Calculated properties

crystal	symmetry	case	theory	result
Ba2HfReO6	P4/mmm	+3.38% shear strain between [110] and [001]	DFT-PBE	calculated band gap 0.00 eV
OsPAs	Pmn21	at 8 GPa	DFT-PBEsol	volume 15.1 Å³/atom
MgCdZnS3	P3m1	-	WC	volume 22.5 Å³/atom
Al2F9Ni	Cmcm	-	PBE+U	largest spin moment on one atom 2.350 μB